* a-InGaZnO4 (low density, 5.53 g/cc), Zn atom (bonded to 4 O; 3.30 Å from the defect) at an O vacancy holding two H (charge 0; as two H on metals; the missing O was bonded to 2 In and 2 Zn; nearest metals In at 2.0 Å, Zn at 2.2 Å, In at 2.3 Å, Zn at 2.5 Å and Zn at 3.5 Å): r²SCAN (remark: not checked against measurements; a learned potential made the glass; with the core hole its sign may differ) initial-state Zn 1s binding-energy shift (relative to its element's mean in the defect-free film) 0.06 eV, initial-state Zn 1s binding-energy shift (relative to the same atom without the defect) -0.30 eV